Calculated properties

WO3 (P-42_1m); r2SCAN meta-GGA; density 6.85 g/cm³; energy above competing phases 32 meV/atom; cohesive energy 6.40 eV/atom; vs experimental value: WO3 (P21/c): density 7.16 g/cm³ (specific gravity), cohesive energy 2439.8 kJ/mol (enthalpy of atomisation at 298.15 K)
orthorhombic CoSe2; r²SCAN+rVV10; density 6.99 g/cm³; energy above competing phases -46 meV/atom; cohesive energy 3.83 eV/atom; states at Fermi level 0.29 per eV per atom; vs experimental value: density 7.23 g/cm³ (marcasite, from X-ray cell)
CsSi (I4_1/acd); r²SCAN+rVV10; density 3.66 g/cm³; energy above competing phases 6 meV/atom; cohesive energy 2.98 eV/atom
LiPb4GdTh6Cl36 (P1); r²SCAN+rVV10; density 4.17 g/cm³; energy above competing phases 91 meV/atom; cohesive energy 4.37 eV/atom
Ge3AsTe4 (Imm2); r²SCAN+rVV10; density 6.40 g/cm³; energy above competing phases 84 meV/atom; cohesive energy 3.13 eV/atom; states at Fermi level 0.32 per eV per atom
Ba5PS3 (P2/m); r²SCAN+rVV10; density 3.99 g/cm³; energy above competing phases 40 meV/atom; cohesive energy 4.61 eV/atom
Pd5Cu2Ga (P4/mmm); r2SCAN meta-GGA; density 10.85 g/cm³; energy above competing phases 41 meV/atom; cohesive energy 4.18 eV/atom; states at Fermi level 0.39 per eV per atom
Ta2TeSe2 (P2_1/m); r2SCAN meta-GGA; density 9.79 g/cm³; energy above competing phases 13 meV/atom; cohesive energy 5.36 eV/atom; states at Fermi level 0.39 per eV per atom
RuSi (I4/mmm); r2SCAN meta-GGA; density 8.08 g/cm³; energy above competing phases 184 meV/atom; cohesive energy 5.96 eV/atom; states at Fermi level 0.45 per eV per atom; vs experimental value: RuSi (cubic): density 8.246 g/cm³
Fe32Ga4Al7Si21 (R3m); r2SCAN meta-GGA; density 6.99 g/cm³; cohesive energy 4.66 eV/atom; states at Fermi level 0.453 per eV per atom
Ni12Ge4SiTe7 (R3m); r2SCAN meta-GGA; density 7.08 g/cm³; energy above competing phases 84 meV/atom; cohesive energy 4.02 eV/atom; states at Fermi level 0.52 per eV per atom
B33 TiNi (Cmcm); r2SCAN meta-GGA; density 6.54 g/cm³; energy above competing phases -32 meV/atom; cohesive energy 5.07 eV/atom; states at Fermi level 0.39 per eV per atom; vs experimental value: TiNi (phase not stated): density 6450 kg/m³, or 6.45 g/cm³
Pt3Ge2 (Pnma); r2SCAN meta-GGA; density 15.06 g/cm³; energy above competing phases 5 meV/atom; cohesive energy 5.40 eV/atom; states at Fermi level 0.30 per eV per atom
GaHfOSe2 (R3m); r2SCAN meta-GGA; density 6.62 g/cm³; energy above competing phases 54 meV/atom; cohesive energy 5.25 eV/atom
MnAl30GeO48 (P1); PBE0; density 4.22 g/cm³; energy above competing phases 115 meV/atom
Zr5In4 (I4/mmm), spin polarization neglected; r2SCAN meta-GGA; density 7.43 g/cm³; cohesive energy 4.46 eV/atom; states at Fermi level 0.762 per eV per atom